First-principles data

compound & symmetry & case & functional & surface energy per unit area [J m⁻²] \\
\hline
(001)-oriented Zr$_{2}$Sn surface & No. 139 & 14.3 Å film & r2SCAN & 2.42 \\